Simulation summary

When Ta_5/α-Al2O3(0001) (clean surface) (lowest-energy isomer identified, without surface reaction) is calculated with rev-vdW-DF2 (remark: the same calculation in r2SCAN+rVV10 missed its lab check), the binding energy per atom against isolated adatoms (positive if bound) is 2.25 eV, the energy to detach one atom as an isolated adatom is 3.08 eV, the energy per atom relative to the bulk metal is 2.26 eV, the binding energy per atom against free atoms (positive if bound) is 6.00 eV and the energy to split into adsorbed clusters of 3 and 2 atoms is 4.16 eV.
We ran RPBE on Au_n (n = 6) on O-precovered Ru(0001) (¼ ML O in hcp hollows, 2×2 periodicity) (lowest-energy isomer identified, without surface reaction) (remark: the same calculation in r2SCAN+rVV10 missed its lab check; a larger cell may hold a lower, longer shape) and found that its binding energy per atom against isolated adatoms (positive if bound) is 0.06 eV, its energy to detach one atom as an isolated adatom is 0.05 eV, its energy per atom relative to the bulk metal is 0.26 eV, its binding energy per atom against free atoms (positive if bound) is 2.20 eV, its energy to split into adsorbed clusters of 4 and 2 atoms is 0.03 eV and its energy to split into adsorbed clusters of 3 and 3 atoms is -0.06 eV.
We ran r2SCAN+rVV10 on an adsorbed Cu3 cluster on fully passivated Si(100)-(2×1) with one Si–NH2 and one Si–H bond per dimer and every NH2 on the same side of the dimer row (lowest-energy isomer identified, without surface reaction) (remark: this method missed its lab check; an atom lies within the surface; may include a change of the surface itself; includes the cost of raising sunken adatoms to the surface; rests on an intact structure that is metastable against reacting with the surface; the flat form may be barely stable, or a saddle) and found that its binding energy per atom against isolated adatoms (positive if bound) is 0.60 eV and its energy to detach one atom as an isolated adatom is 1.00 eV.
When Cu2/Ta(110) (lowest-energy isomer identified, without surface reaction) is calculated with r2SCAN+rVV10 (remark: this method missed its lab check), the binding energy per atom against isolated adatoms (positive if bound) is 0.05 eV, the energy to detach one atom as an isolated adatom is 0.10 eV, the energy per atom relative to the bulk metal is -0.01 eV and the binding energy per atom against free atoms (positive if bound) is 4.14 eV.
We ran r2SCAN+rVV10 on Mo2/Cu(100) (lowest-energy isomer identified, without surface reaction) (remark: this method missed its lab check) and found that its binding energy per atom against isolated adatoms (positive if bound) is 1.08 eV, its energy to detach one atom as an isolated adatom is 2.15 eV, its energy per atom relative to the bulk metal is 2.24 eV and its binding energy per atom against free atoms (positive if bound) is 3.75 eV.
When a 2-atom Ir cluster on β-Si3N4(0001) with 6.0 Si-H and 6.0 NH per nm² (lowest-energy motif found, surface reactions not excluded) is calculated with HSE06+D3(BJ)//r2SCAN+rVV10 (remark: the same calculation in r2SCAN+rVV10 missed its lab check; it reacts with the surface, and a lower structure may well be missing), the binding energy per atom against isolated adatoms (positive if bound) is 0.89 eV and the binding energy per atom against free atoms (positive if bound) is 4.87 eV.
We ran PBEsol on a cluster of 2 Ti atoms on a 4H-SiC(0001) surface whose top-layer Si atoms are each terminated by a single H (lowest-energy motif found, surface reactions not excluded) (remark: the same calculation in r2SCAN+rVV10 missed its lab check; it reacts with the surface, and a lower structure may well be missing) and found that its binding energy per atom against isolated adatoms (positive if bound) is 1.60 eV, its energy per atom relative to the bulk metal is 1.76 eV and its binding energy per atom against free atoms (positive if bound) is 4.06 eV.
When Ni_4/NH-TiN(111) (full NH layer on the next N sites) (lowest-energy isomer identified, without surface reaction) is calculated with r2SCAN+rVV10 (remark: this method missed its lab check; an idealized termination), the binding energy per atom against isolated adatoms (positive if bound) is 0.26 eV, the energy to detach one atom as an isolated adatom is -0.26 eV, the energy per atom relative to the bulk metal is 1.62 eV and the binding energy per atom against free atoms (positive if bound) is 3.23 eV.
We ran r2SCAN+rVV10 on a 2-atom Mo cluster on bare CoSi2(111), ending in a Si-Co-Si trilayer (lowest form found, unreacted with the surface) (remark: this method missed its lab check; the flat form isn't level) and found that its binding energy per atom against isolated adatoms (positive if bound) is -1.10 eV, its energy to detach one atom as an isolated adatom is -2.20 eV, its energy per atom relative to the bulk metal is 1.08 eV and its binding energy per atom against free atoms (positive if bound) is 4.91 eV.
We ran PBEsol on Ti cluster with 3 atoms on Ti(0001) (lowest-energy isomer identified, without surface reaction) (remark: the same calculation in r2SCAN+rVV10 missed its lab check; the program warned about an electronic state; the slab's magnetism may be an artefact) and found that its binding energy per atom against isolated adatoms (positive if bound) is 0.40 eV, its energy per atom relative to the bulk metal is 0.33 eV and its binding energy per atom against free atoms (positive if bound) is 5.49 eV.
We ran r2SCAN+rVV10 on a 3-atom Sb cluster on bare NiSi(010), in the setting Pnma, whose b is the shortest axis (lowest-energy motif found, surface reactions not excluded) (remark: this method missed its lab check; may include a change of the surface itself; it reacts with the surface, and a lower structure may well be missing; the thin slab distorts; the surface is metastable, as it has a lower form) and found that its binding energy per atom against isolated adatoms (positive if bound) is -0.13 eV.
We ran RPBE on a cluster of 5 Ir atoms on the bare RuO2(110) surface (lowest-energy isomer identified, without surface reaction) (remark: the same calculation in r2SCAN+rVV10 missed its lab check; rests on an intact structure that is metastable against reacting with the surface; the slab's magnetism may be an artefact) and found that its binding energy per atom against isolated adatoms (positive if bound) is 1.35 eV, its energy to detach one atom as an isolated adatom is 2.38 eV and its energy to split into adsorbed clusters of 3 and 2 atoms is 3.81 eV.
We ran r2SCAN+rVV10 on a cluster of 4 Ti atoms on the bare GaN(10-10) surface (lowest-energy isomer identified, without surface reaction) (remark: this method missed its lab check; a much lower form may have been missed; rests on an intact structure that is metastable against reacting with the surface; the flat form isn't level) and found that its binding energy per atom against isolated adatoms (positive if bound) is 0.00 eV, its energy to detach one atom as an isolated adatom is -0.30 eV, its energy per atom relative to the bulk metal is 0.49 eV, its binding energy per atom against free atoms (positive if bound) is 4.39 eV and its energy to split into adsorbed clusters of 2 and 2 atoms is -0.67 eV.
When a 3-atom W cluster on bare AlN(10-10) (lowest form found, unreacted with the surface) is calculated with rev-vdW-DF2 (remark: the same calculation in r2SCAN+rVV10 missed its lab check), the binding energy per atom against isolated adatoms (positive if bound) is 2.02 eV, the energy to detach one atom as an isolated adatom is 2.79 eV, the energy per atom relative to the bulk metal is 2.96 eV and the binding energy per atom against free atoms (positive if bound) is 5.77 eV.
We ran RPBE on a supported Ti_2 cluster on θ-TaN(0001) terminated by a complete NH layer at the next N positions (lowest-energy motif found, surface reactions not excluded) (remark: the same calculation in r2SCAN+rVV10 missed its lab check; it reacts with the surface, and a lower structure may well be missing; an idealized termination) and found that its binding energy per atom against isolated adatoms (positive if bound) is -0.02 eV, its energy per atom relative to the bulk metal is -1.33 eV and its binding energy per atom against free atoms (positive if bound) is 6.14 eV.
When 3-atom Rh cluster on a free-standing MoS2 monolayer with 1/16 of the top-layer S atoms removed (lowest-energy isomer identified, without surface reaction) is calculated with r2SCAN+rVV10 (remark: this method missed its lab check; each separated part has a vacancy of its own), the binding energy per atom against isolated adatoms (positive if bound) is -0.46 eV and the energy to detach one atom as an isolated adatom is -0.15 eV.
We ran PBEsol on Sb4/W(110) (lowest-energy isomer identified, without surface reaction) (remark: the same calculation in r2SCAN+rVV10 missed its lab check; a much lower form may have been missed; a larger cell may hold a lower, longer shape) and found that its binding energy per atom against isolated adatoms (positive if bound) is -0.16 eV, its energy to detach one atom as an isolated adatom is -0.22 eV, its binding energy per atom against free atoms (positive if bound) is 4.90 eV and its energy to split into adsorbed clusters of 2 and 2 atoms is -0.27 eV.
When a 2-atom Ta cluster on bare β-Mo2N(001) (lowest form found, unreacted with the surface) is calculated with r2SCAN+rVV10 (remark: this method missed its lab check; rests on an intact structure that is metastable against reacting with the surface; the slab's magnetism may be an artefact), the binding energy per atom against isolated adatoms (positive if bound) is 0.30 eV, the energy to detach one atom as an isolated adatom is 0.59 eV, the energy per atom relative to the bulk metal is 1.73 eV and the binding energy per atom against free atoms (positive if bound) is 6.58 eV.
When a 3-atom In cluster on monolayer h-BN (lowest form found, unreacted with the surface) is calculated with PBEsol (remark: the same calculation in r2SCAN+rVV10 missed its lab check), the binding energy per atom against isolated adatoms (positive if bound) is 0.95 eV, the energy to detach one atom as an isolated adatom is 1.47 eV and the binding energy per atom against free atoms (positive if bound) is 1.17 eV.
We ran RPBE on a 3-atom Co cluster on bare TiC(100) (lowest form found, unreacted with the surface) (remark: the same calculation in r2SCAN+rVV10 missed its lab check) and found that its binding energy per atom against isolated adatoms (positive if bound) is 0.60 eV, its energy to detach one atom as an isolated adatom is 1.09 eV, its energy per atom relative to the bulk metal is 1.18 eV and its binding energy per atom against free atoms (positive if bound) is 3.17 eV.
When a cluster of 6 ruthenium atoms on the (101) face of α-cristobalite SiO2 bearing 4.9 NH2 groups per square nanometer (lowest-energy isomer identified, without surface reaction) is calculated with HSE06+D3(BJ)//r2SCAN+rVV10 (remark: the same calculation in r2SCAN+rVV10 missed its lab check; may include a change of the surface itself; an atom lies within the surface; includes the cost of raising sunken adatoms to the surface; the program warned about an electronic state; the surface is metastable, as it has a lower form), the binding energy per atom against isolated adatoms (positive if bound) is 1.52 eV.
We ran RPBE on a cluster of 6 Rh atoms on the bare RuAl(110) surface (lowest-energy isomer identified, without surface reaction) (remark: the same calculation in r2SCAN+rVV10 missed its lab check; a larger cell may hold a lower, longer shape) and found that its binding energy per atom against isolated adatoms (positive if bound) is 0.35 eV, its energy to detach one atom as an isolated adatom is 0.54 eV, its energy per atom relative to the bulk metal is 0.31 eV, its binding energy per atom against free atoms (positive if bound) is 4.68 eV, its energy to split into adsorbed clusters of 4 and 2 atoms is 0.86 eV and its energy to split into adsorbed clusters of 3 and 3 atoms is 0.39 eV.
When the clean W-terminated WC(0001) surface with an adsorbed Cu_3 cluster (lowest-energy isomer identified, without surface reaction) is calculated with PBEsol (remark: the same calculation in r2SCAN+rVV10 missed its lab check), the binding energy per atom against isolated adatoms (positive if bound) is 0.18 eV, the energy to detach one atom as an isolated adatom is 0.44 eV, the energy per atom relative to the bulk metal is 0.15 eV and the binding energy per atom against free atoms (positive if bound) is 3.92 eV.
We ran r2SCAN+rVV10 on a supported Fe_3 cluster on a graphene sheet (lowest-energy isomer identified, without surface reaction) (remark: this method missed its lab check) and found that its binding energy per atom against isolated adatoms (positive if bound) is 1.26 eV, its energy to detach one atom as an isolated adatom is 2.23 eV, its energy per atom relative to the bulk metal is 2.98 eV and its binding energy per atom against free atoms (positive if bound) is 1.91 eV.